DFT results

When As in place of one Si atom 4.5 Å below the Si-terminated hexagonal MoSi2(10-11) surface is calculated with rev-vdW-DF2, the height of As above the clean surface's top atoms is -4.51 Å, the displacement of As from the lattice site is 0.02 Å, the distance from As to the nearest Mo is 2.58 Å, the distance from As to the nearest Si is 2.64 Å, the Bader charge of As is -0.48 e and the largest displacement of a host atom is 0.13 Å.